compound & space group & theory & result \\
\hline
Rh2 Si4 Zr3 & C2/m, No. 12 & r2SCAN & formation energy -0.98 eV/atom \\
Ba8 Ga2 Sr1 & C2/m, No. 12 & r2SCAN & shear modulus 6.6 GPa; Young's modulus 16.6 GPa; Poisson ratio 0.26; density 3.90 g/cm³; hydrostatic bulk modulus 11.3 GPa; universal anisotropy index 0.91 \\
Cl6 Co2 Cu1 Na1 & C2/c, No. 15 & r2SCAN+U+rVV10 & Neel temperature 20 K; mean field temperature 41 K; Curie Weiss temperature -40 K; magnon bandwidth 7.2 meV; fastest magnon speed 3.5 km/s; slowest magnon speed 1.9 km/s \\
Ge1 La1 N1 Ru2 & Cmcm, No. 63 & r2SCAN & elastic constant (C11) 220 GPa; elastic constant (C12) 129 GPa; elastic constant (C13) 128 GPa; elastic constant (C22) 314 GPa; elastic constant (C23) 128 GPa; elastic constant (C33) 259 GPa \\
Ag5 Cu1 La6 & Cmmm, No. 65 & r2SCAN & states at the Fermi level 0.79 per eV per atom \\
TlAgSeO4 & I-4 & HSE06 & calculated least direct gap 4.32 eV; calculated band gap with spin-orbit coupling 3.82 eV; calculated least direct gap with spin-orbit coupling 4.05 eV \\
BaAuSn4 & Cmcm & r2SCAN & interband ε2 (0.5 eV) 63; interband ε2 (0.75 eV) 48; interband ε2 (1 eV) 41; interband ε2 (1.25 eV) 33; interband ε2 (1.5 eV) 31; interband ε2 (2 eV) 26 \\
Fe2 Rh1 & Cmcm, No. 63 & r2SCAN & mean Bader charge (Fe) 0.36 e; mean Bader charge (Rh) -0.72 e \\
O6 Ta2 V1 & P$\bar{3}$1m, No. 162 & r2SCAN+U & mean Bader charge (Ta) 2.99 e; mean Bader charge (V) 1.64 e; mean Bader charge (O) -1.27 e \\
SrSi6N8 & Imm2 & r2SCAN shifted to the HSE06 gap & onset of direct absorption at 1 per μm 4.89 eV; calculated onset above band gap 0.44 eV; onset of direct absorption at 10 per μm 5.61 eV; direct absorption at 589 nm 0.00 per μm; efficiency of an ideal solar cell 0.5 μm thick by direct absorption 0.0 % \\
C$_{5}$H$_{6}$O$_{2}$ & P2$_{1}$2$_{1}$2$_{1}$, No. 19 & r2SCAN+rVV10 & formation energy -0.33 eV/atom \\
Ba3 Cu2 F12 & Pnnm, No. 58 & r2SCAN & formation energy -3.08 eV/atom \\
C14H14N2Na2O5 & Pc & HSE06 & calculated band gap 3.68 eV \\
Rb2NaBr3 & C2/c & r2SCAN+rVV10 & energy above hull 39 meV/atom; cohesive energy 3.09 eV/atom; density 3.40 g/cm³ \\
In2Sn3S7 & P21/m & r2SCAN shifted to the HSE06 gap & refractive index at long wavelengths 3.13; electronic permittivity 9.79; refractive index at 589 nm 3.47; birefringence at long wavelengths 0.241; birefringence at 589 nm 0.553; onset of direct absorption at 1 per μm 1.17 eV \\
Sb4Se3S3 & Pmc21 & r2SCAN+rVV10 & shear modulus 16.5 GPa; Young's modulus 41.8 GPa; Poisson ratio 0.27; density 5.26 g/cm³; hydrostatic bulk modulus 27.2 GPa; universal anisotropy index 1.7 \\